DFT results

NiRe3 in #194 | r²SCAN | G-modulus: 189 GPa | Young's modulus of elasticity: 483 GPa
Al2ZrSi in #139 | r²SCAN | G-modulus: 78 GPa | Young's modulus of elasticity: 192 GPa
Ba3Sb2O8 (11-23) surface in #166 | r²SCAN | surface energy per unit area: 0.61 J/m2
Ir2B3 in P63/mmc | r²SCAN | formation energy: -0.15 eV/atom